Computed values

crystal; case; method; result
reactant complex of the gas-phase ligand exchange Al(C2H5)2(CH3) + Al(CH3)3 → Al(C2H5)(CH3)2 + Al(C2H5)(CH3)2; spin-zero state; ωB97X-D3(BJ); "entropy at 298 K and 1 bar relative to the separated reactants -200.4 J/(mol K); Al-Al distance (additional bond between the two reactants) 2.56 Å; Al-Al Mayer bond order (additional bond between the two reactants) 0.23; C-Al distance (additional bond between the two reactants) 2.12 Å; C-Al Mayer bond order (additional bond between the two reactants) 0.56; total Hirshfeld charge on the first reactant's atoms 0.00 e"
product complex of the gas-phase abstraction Rh(EtCp)(CO)2 + O → Rh(cyclo[C(CH2CH2)CHCHCHCH])(CO)2 + OH; in the S = 1 spin state; ωB97X-D3(BJ); "entropy at 298 K and 1 bar relative to the separated reactants -107.7 J/(mol K); Rh-O distance (additional bond between the two reactants) 2.30 Å; Rh-O Mayer bond order (additional bond between the two reactants) 0.64; total Hirshfeld charge on the first reactant's atoms 0.44 e; net spin population on the first reactant's atoms 1.65"
reactant complex of the gas-phase ligand exchange MoO2(acac)2 + AlCl3 → MoO2(acac)Cl + Al(acac)Cl2; "singlet; acac: acetylacetonate"; ωB97X-D3(BJ) (ωB97X-V for some structures); entropy at 298 K and 1 bar relative to the separated reactants -185.8 J/(mol K)
product complex of the gas-phase ligand metathesis HfI₄ + Al(N(CH₃)₂)3 → Hf(N(CH₃)₂)I3 + Al(N(CH₃)₂)2I; spin-zero state; ωB97X-D3(BJ); "entropy at 298 K and 1 bar relative to the separated reactants -207.4 J/(mol K); Hf-N distance (additional bond between the two reactants) 2.24 Å; Hf-N Mayer bond order (additional bond between the two reactants) 0.67; total Hirshfeld charge on the first reactant's atoms -0.12 e"
reactant complex of the gas-phase ligand exchange BHCl2 + BH3 → BH2Cl + BH2Cl; spin-zero state; ωB97X-D3(BJ); "entropy at 298 K and 1 bar relative to the separated reactants -156.3 J/(mol K); B-B distance (additional bond between the two reactants) 1.76 Å; B-B Mayer bond order (additional bond between the two reactants) 0.38; H-B distance (additional bond between the two reactants) 1.30 Å; H-B Mayer bond order (additional bond between the two reactants) 0.49; total Hirshfeld charge on the first reactant's atoms 0.01 e"
intermediate in the gas-phase ligand-exchange reaction BBr₃ + TiCl₄ → BBr₂Cl + TiBrCl₃; singlet state, after bond formation but before bond cleavage; ωB97X-D3(BJ); "entropy at 298 K and 1 bar relative to the separated reactants -169.7 J/(mol K); Br-Ti distance (additional bond between the two reactants) 2.71 Å; Br-Ti Mayer bond order (additional bond between the two reactants) 0.50; total Hirshfeld charge on the first reactant's atoms 0.01 e"
reactant-side complex (gas-phase protolysis, Zr(CH₃O)₃Cl + CH₃OH → Zr(CH₃O)₄ + HCl); spin-zero state; ωB97X-D3(BJ); "entropy at 298 K and 1 bar relative to the separated reactants -148.8 J/(mol K); total Hirshfeld charge on the first reactant's atoms -0.21 e"
product complex of the vapor-phase ligand redistribution Ti(CH₃)Cl₃ + Al(C₂H₅)₃ → Ti(C₂H₅)(CH₃)Cl₂ + Al(C₂H₅)₂Cl; spin-zero state; ωB97X-D3(BJ); "entropy at 298 K and 1 bar relative to the separated reactants -179.0 J/(mol K); Cl-Al distance (additional bond between the two reactants) 2.28 Å; Cl-Al Mayer bond order (additional bond between the two reactants) 0.61; total Hirshfeld charge on the first reactant's atoms -0.02 e"
reactant complex of the gas-phase protolysis MoO2(acac)2 + (CH3)3CNH2 → MoO2((CH3)3CNH)(acac) + Hacac; "singlet; Hacac: acetylacetone (enol), acac: acetylacetonate"; ωB97X-D3(BJ); "entropy at 298 K and 1 bar relative to the separated reactants -186.3 J/(mol K); total Hirshfeld charge on the first reactant's atoms -0.11 e"
reactant complex of the gas-phase ligand exchange Ni(tmeda)Cl2 + Al(C2H5)3 → Ni(tmeda)(C2H5)Cl + Al(C2H5)2Cl; "triplet; tmeda: tetramethylethylenediamine"; ωB97X-D3(BJ); "entropy at 298 K and 1 bar relative to the separated reactants -212.0 J/(mol K); Ni-Al distance (additional bond between the two reactants) 2.58 Å; Ni-Al Mayer bond order (additional bond between the two reactants) 0.18; Ni-C distance (additional bond between the two reactants) 2.57 Å; Ni-C Mayer bond order (additional bond between the two reactants) 0.23; total Hirshfeld charge on the first reactant's atoms 0.17 e"
post-reaction complex of the gas-phase protolysis Ir(CH₃O)₂F₄ + CH₃OH → Ir(CH₃O)₃F₃ + HF; 2S + 1 = 4; ωB97X-D3(BJ); "entropy at 298 K and 1 bar relative to the separated reactants -149.1 J/(mol K); total Hirshfeld charge on the first reactant's atoms -0.19 e; net spin population on the first reactant's atoms 2.50"
product complex formed when Mo(N(CH₃)₂)4 is silylated by Si₂H₆ in the gas phase to Mo(N(CH₃)₂)3(SiH₃) and SiH₃N(CH₃)₂; spin-zero state; ωB97X-D3(BJ) (ωB97X-V for some structures); entropy at 298 K and 1 bar relative to the separated reactants -198.7 J/(mol K)
reactant complex of the gas-phase addition WO2Cl2 + SiCl(CH3)3 → WO(Si(CH3)3(O))Cl3; spin-zero state; ωB97X-D3(BJ); "entropy at 298 K and 1 bar relative to the separated reactants -157.7 J/(mol K); total Hirshfeld charge on the first reactant's atoms -0.11 e"
product complex formed when Al(N(CH₃)₂)3 is silylated by Si₂H₆ in the gas phase to Al(N(CH₃)₂)2(SiH₃) and SiH₃N(CH₃)₂; spin-zero state; ωB97X-D3(BJ); "entropy at 298 K and 1 bar relative to the separated reactants -173.6 J/(mol K); N-Si distance (additional bond between the two reactants) 2.28 Å; N-Si Mayer bond order (additional bond between the two reactants) 0.36; total Hirshfeld charge on the first reactant's atoms 0.18 e"
reactant complex of the gas-phase abstraction Mo(PhEt)2 + H → Mo(cyclo[C(CH2CH2)CHCHCHCHCH])(PhEt) + H2; "doublet; PhEt: ethylbenzene"; ωB97X-D3(BJ); entropy at 298 K and 1 bar relative to the separated reactants -61.2 J/(mol K)
reactant complex of the gas-phase reaction Ru(C2H5)Cp(CO)2 + C6H5OH → Ru(OC6H5)Cp(CO)2 + C2H6; "singlet; second reactant: a molecular model of a phenolic hydroxyl; surface modeled: an oxidised carbon mask, or a resist"; ωB97X-D3(BJ); "entropy at 298 K and 1 bar relative to the separated reactants -173.1 J/(mol K); total Hirshfeld charge on the first reactant's atoms -0.04 e"
the reactant complex of the gas-phase oxidative addition Rh(CH2CHCH2)(CO) + CH3OH → RhH(CH2CHCH2)(CH3O)(CO); singlet; ωB97X-D3(BJ); "entropy at 298 K and 1 bar relative to the separated reactants -157.0 J/(mol K); total Hirshfeld charge on the first reactant's atoms -0.17 e"
reactant complex of the gas-phase oxidative addition RhCp + PH3 → RhH(PH2)Cp; in the S = 1 spin state; ωB97X-D3(BJ); "entropy at 298 K and 1 bar relative to the separated reactants -133.4 J/(mol K); total Hirshfeld charge on the first reactant's atoms -0.08 e; net spin population on the first reactant's atoms 1.89"
the product complex of the gas-phase protolysis Rh(MeCp)(chd) + HBr → Rh(chd)Br + MeCpH; "singlet; MeCpH: 1-methylcyclopentadiene, chd: 1,3-cyclohexadiene"; ωB97X-D3(BJ); "entropy at 298 K and 1 bar relative to the separated reactants -161.4 J/(mol K); total Hirshfeld charge on the first reactant's atoms 0.30 e"
intermediate of the gas-phase ligand exchange MoO2I2 + Al(N(CH3)2)3 → MoO2(N(CH3)2)I + Al(N(CH3)2)2I; singlet state, after bond formation but before bond cleavage; ωB97X-D3(BJ); "entropy at 298 K and 1 bar relative to the separated reactants -195.0 J/(mol K); total Hirshfeld charge on the first reactant's atoms -0.02 e"
the reactant complex of the gas-phase ligand exchange Ga(C2H5)(CH3)2 + Zn(C2H5)2 → Ga(C2H5)2(CH3) + Zn(C2H5)(CH3); singlet; ωB97X-D3(BJ); "entropy at 298 K and 1 bar relative to the separated reactants -194.9 J/(mol K); total Hirshfeld charge on the first reactant's atoms -0.10 e"
reactant complex of the gas-phase protolysis Rh(acac)(cod) + CH3CH(CH3)OH → Rh(CH3CH(CH3)O)(cod) + Hacac; "singlet; Hacac: acetylacetone (enol), acac: acetylacetonate, cod: 1,5-cyclooctadiene"; ωB97X-D3(BJ); "entropy at 298 K and 1 bar relative to the separated reactants -171.0 J/(mol K); total Hirshfeld charge on the first reactant's atoms 0.07 e"
encounter complex for gas-phase conversion of SnCl₂ and SiH₂Cl₂ into SnHCl and SiHCl₃ by ligand exchange; spin-zero state; ωB97X-D3(BJ); "entropy at 298 K and 1 bar relative to the separated reactants -146.8 J/(mol K); Sn-Cl distance (additional bond between the two reactants) 3.03 Å; Sn-Cl Mayer bond order (additional bond between the two reactants) 0.20; total Hirshfeld charge on the first reactant's atoms -0.07 e"